PET-OMat-S (machine-learned potential) predicts that RhNi3Cu3Al (space group R3m) (remark: without LO-TO splitting) has a top zone-centre optical mode of 326 1/cm.
EAM (force field) predicts that AgAu8 (space group I4/mmm) (remark: without LO-TO splitting) has a top zone-centre optical mode of 135 1/cm.
HSE12 predicts that NbLa4As2Te (space group P2/m) (remark: without LO-TO splitting) has a top zone-centre optical mode of 182 1/cm.
MACE-MPA-0 (machine-learned potential) predicts that AgLiGe2 (space group P-6m2) (remark: without LO-TO splitting) has a top zone-centre optical mode of 362 1/cm.
PET-MAD-S 1.6 (machine-learned potential) gives ordered Zr0.5Ti0.5Pt5P (space group I4/mmm) (remark: without LO-TO splitting) a top zone-centre optical mode of 316 1/cm.
MACE-MPA-0 (machine-learned potential) gives MnCoHfSi2 (space group I-4m2) (remark: doubtful: it relaxed to a cell whose proportions differ from the given one's by over 8%; without LO-TO splitting) a top zone-centre optical mode of 446 1/cm.
MACE-MPA-0 (machine-learned potential) gives GaCoRuZr (space group F-43m) (remark: without LO-TO splitting) a top zone-centre optical mode of 209 1/cm.
vdW-DF-cx gives Mo2Ba3O9 (space group R-3m) (remark: without LO-TO splitting) a top zone-centre optical mode of 827 1/cm.
SevenNet-0 (machine-learned potential) gives AgCu5Se (space group P4/mmm) (remark: without LO-TO splitting) a top zone-centre optical mode of 199 1/cm.
PET-OMat-S (machine-learned potential) gives MnFe3 (space group P63/mmc) (remark: without LO-TO splitting) a top zone-centre optical mode of 291 1/cm.
PET-OMat-S (machine-learned potential) gives Al2LaBaO6 (space group P4/mmm) (remark: without LO-TO splitting) a top zone-centre optical mode of 602 1/cm.
PET-OMAD-S (machine-learned potential) predicts that Zn12AuPtSr2 (space group I4/mmm) (remark: without LO-TO splitting) has a top zone-centre optical mode of 200 1/cm.